First-principles data

DFT (r2SCAN) predicts that monoclinic FeYSiO₅ [C2/c, #15] has a maximum local magnetic moment of 3.71 μ_B, a spontaneous magnetization of 0.00 T and an energy by which FM order is favored over the best competing order of -198 meV per magnetic atom.
r²SCAN+rVV10 predicts that Sb2SiS5 [P21/c] has a calculated energy gap of 1.77 eV.
DFT (r2SCAN) gives triclinic MoBa₂N₂ [P1̄, #2] a volumetric mass density of 5.47 g/cm3 and a cohesive energy E_c of 4.61 eV atom⁻¹.
r²SCAN+U gives CrV3O8 [P-1] a maximum local magnetic moment of 2.35 μ_B, a spontaneous magnetization of 0.43 T and an energy by which FM order is favored over the best competing order of 8 meV per magnetic atom.
DFT (r2SCAN) gives tetragonal LiBe₄H₂₁B₄ (110) [I4, #79] (remark: perhaps lowered by a distortion) a γ_surf of 0.07 J m⁻².
r²SCAN+rVV10 predicts that triclinic LaHfO₆As [P1̄, #2] has a magnetic moment per atom of 0.00 μB per atom.
r²SCAN+U fit to orders predicts that Ac2NiMnO6 [Fm-3m] has a magnon bandwidth W from a fit to the energies of magnetic configurations of 258 meV, a Curie-Weiss temperature from energy mapping of 488 K, a MFA Curie temperature from a fit to different magnetic orderings of 531 K and a spin-wave stiffness D from energy mapping of 184 meV Å².
DFT (r2SCAN) gives monoclinic Mn₃BaS₄ [P2₁/m, #11] a cell volume per atom of 21.3 A^3/atom.
hybrid DFT (HSE06) predicts that rhombohedral Mg₃Si₉B₃₆C [R3m, #160] has a calculated energy gap of 1.64 eV.
r²SCAN+rVV10 predicts that orthorhombic TiK₂O₂S [Cmcm, #63] has a B_0 of 44 GPa.
r²SCAN+rVV10 gives Ru2P2S [P21] (remark: the magnetic order is undecided) a maximum local magnetic moment of 0.18 μ_B, a spontaneous magnetization of 0.00 T, an abs((N_↑ − N_↓)/(N_↑ + N_↓)) at E_F of 28 % and an energy by which FM order is favored over the best competing order of 0.0 meV per magnetic atom.
DFT (r2SCAN) predicts that PdZnP2 [Pca21] has a formation enthalpy of -0.25 eV atom⁻¹.
DFT (r2SCAN) gives MoNi4P [Pmma] (remark: the magnetic order is undecided) a maximum local magnetic moment of 0.80 μ_B, a spontaneous magnetization of 0.31 T, an abs((N_↑ − N_↓)/(N_↑ + N_↓)) at E_F of 41 % and an energy by which FM order is favored over the best competing order of 0.0 meV per magnetic atom.
r²SCAN+U+rVV10 predicts that monoclinic Mo₂O₂BrCl₅ [Cm, #8] has a maximum local magnetic moment of 0.43 μ_B, a spontaneous magnetization of 0.00 T and an energy by which FM order is favored over the best competing order of -1 meV per magnetic atom.
DFT (r2SCAN) gives hexagonal PtNi₃ [P6₃/mmc, #194] a volumetric mass density of 12.90 g/cm3, an E_hull (compound itself excluded from the hull) of 33 meV/atom, a cohesive energy E_c of 4.97 eV atom⁻¹ and a N(E_F) of 0.91 per eV per atom.
DFT (r2SCAN) predicts that hexagonal PdCo₃Sb₄ [P6₃/mmc, #194] has a volumetric mass density of 9.03 g/cm3, an E_hull (compound itself excluded from the hull) of 61 meV/atom, a cohesive energy E_c of 3.67 eV atom⁻¹ and a N(E_F) of 0.47 per eV per atom.
r²SCAN+rVV10 predicts that AuTaSbS5 [C2/m] has a volumetric mass density of 5.88 g/cm3, an E_hull (compound itself excluded from the hull) of 29 meV/atom and a cohesive energy E_c of 4.35 eV atom⁻¹.
r²SCAN+rVV10 predicts that TaPd2Se4 [Pnnm] has a formation enthalpy of -0.62 eV atom⁻¹.
DFT (r2SCAN) predicts that monoclinic PtZr₄Si₄ [C2/m, #12] has a volumetric mass density of 7.19 g/cm3, an E_hull (compound itself excluded from the hull) of 10 meV/atom, a cohesive energy E_c of 6.29 eV atom⁻¹ and a N(E_F) of 0.53 per eV per atom.
r²SCAN+U gives TiSi2O5 [C2/m] a magnetic moment per atom of 0.00 μB per atom.
r²SCAN+U gives monoclinic ZnV₅P₄O₁₆ [C2/m, #12] a volumetric mass density of 4.35 g/cm3 and an E_hull (compound itself excluded from the hull) of 46 meV/atom.
DFT (r2SCAN) predicts that rhombohedral Ga₃LaO₃ [R3m, #160] has a formation enthalpy of -1.87 eV atom⁻¹.
G0W0 from r²SCAN predicts that trigonal Ti₄Li₄Na₂Te₉ [P3m1, #156] (start: r²SCAN) has a quasiparticle renormalization factor Z at E_F from G₀W₀ on top of r²SCAN of 0.56, a G0W0/r2SCAN relative band narrowing at E_F of -20 % and a G0W0 occupied bandwidth (r2SCAN starting point) of 5.86 eV.
DFT (r2SCAN) predicts that NaCdOF [P4/mmm] has a volumetric mass density of 5.54 g/cm3 and a cohesive energy E_c of 3.49 eV atom⁻¹.
DFT (r2SCAN) predicts that triclinic CuSrS₂O₆ [P1̄, #2] has a maximum local magnetic moment of 0.46 μ_B, a spontaneous magnetization of 0.00 T and an energy by which FM order is favored over the best competing order of -26 meV per magnetic atom.
the Wannier-Mott model (on r²SCAN's masses and permittivity) gives chalcopyrite LiInSe2 [I-42d] (remark: by the Wannier-Mott model) a calculated exciton binding energy E_b accounted for in the optical band gap of 0.08 eV.
DFT (r2SCAN) gives orthorhombic MgBO₂F [Pca2₁, #29] a formation enthalpy of -2.99 eV atom⁻¹.
DFT (PBEsol) predicts that monoclinic Co₃CrZr₄As₄ [Pm, #6] has a shear elastic modulus of 98 GPa and a Young's modulus of 249 GPa.
r²SCAN+rVV10 gives cubic Co₄Mo₃MgGe₄ [P4̄3m, #215] a B_0 of 190 GPa.
r²SCAN+rVV10 predicts that Ga2TaSe5 [P1] has a formation enthalpy of -0.71 eV atom⁻¹.
HSE06 with spin-orbit coupling where it matters, over all directions gives hexagonal RhSCl [P6₃mc, #186] (carriers: electrons) an electron effective mass of 1.29 m_e.
r²SCAN+D4 predicts that trigonal Bi₂GeSb₂Te₄ [P3̄m1, #164] has a B_0 of 32 GPa.